iron(II) sulfide (P4/nmm, No. 129), isolated sheet, 4 layers by DFT (LDA) (remark: doubtful) => workfunction 4.79 eV
MgPb, (100) surface slab, about 11 Å thick (on the ordered crystal's own axes), with In for the outermost Mg by DFT (LDA) => workfunction 4.18 eV
AgAl₂Cu(11-20) surface (R3m, No. 160), 7.2 Å film by vdW-DF => workfunction 4.13 eV
FeCoB (Fmmm), (110) surface, 5.3 Å film by DFT (PBEsol) => workfunction 4.54 eV
Al₆Co(100) surface (I4/mmm, No. 139), 7.0 Å film by optB88-vdW => workfunction 3.82 eV
bismuth-I(10-11) surface, 11.1 Å film by DFT (PBE) => workfunction 4.29 eV [measured: Bi (A7, R-3m): work function 4.28 eV (thermionic)]
Pt2Si3 (P63/mmc), (0001) surface, 12.1 Å film by DFT (r2SCAN) => workfunction 4.33 eV
CHfN₂Ti₂(110) surface (I4/mmm, No. 139), 4.4 Å film by DFT (PBE) => workfunction 2.73 eV